{"formula": "bare Ru(0001)", "case": "surface Ru atom (bonded to 9 Ru, and to N of the adsorbate; 0.1 Å above the adsorbate-free surface's top heavy atom) beside intact adsorbed NEt3, coverage 0.99 per nm²", "xc": "r²SCAN+rVV10", "shortest bond length Ru-Ru [Å]": 2.64, "longest bond length Ru-Ru [Å]": 2.73, "bond length Ru-N (to the adsorbate) [Å]": 2.38}